Calculated properties

optB86b-vdW on r²SCAN geometries predicts that Pd solute in Mo2C (#60) (Δμ_i ≤ 0 and vacancy E_f ≥ 0 as the only bounds on the rich limits, no limits from other compounds) (remark: the same calculation in r2SCAN missed its lab check) has an equilibrium activation energy of diffusion by Mo vacancies, from its most stable site (Mo-rich) of 5.19 eV and an equilibrium activation energy of diffusion by Mo vacancies, from its most stable site (C-rich) of 4.91 eV.
RPBE on r²SCAN geometries predicts that Zr solute in MoC (#187) (Δμ_i ≤ 0 and vacancy E_f ≥ 0 as the only bounds on the rich limits, no limits from other compounds) (remark: the same calculation in r2SCAN missed its lab check) has an equilibrium activation energy of diffusion by Mo vacancies, from its most stable site (Mo-rich) of 8.05 eV and an equilibrium activation energy of diffusion by Mo vacancies, from its most stable site (C-rich) of 7.68 eV.
optB86b-vdW on r²SCAN geometries gives K solute in MoP (#187) (Δμ_i ≤ 0 and vacancy E_f ≥ 0 as the only bounds on the rich limits, no limits from other compounds) (remark: the same calculation in r2SCAN missed its lab check; this route is in doubt) an equilibrium activation energy of diffusion by Mo vacancies, from its most stable site (Mo-rich) of 5.73 eV and an equilibrium activation energy of diffusion by Mo vacancies, from its most stable site (P-rich) of 4.36 eV.